Within MACE-MPA-0 (machine-learned potential), a neutral Zr-site vacancy in rhombohedral ordered Zr₀.₅Ti₀.₅N in R-3m (28-atom simulation cell, with respect to the elemental phases) is found to have a defect formation energy of 2.58 eV.
Within PET-MAD-S 1.6 (machine-learned potential), a (11-20) slab of hexagonal MoNbCN in P6₃mc (5.9 Å slab) is found to have a surface energy of 2.86 J/m2.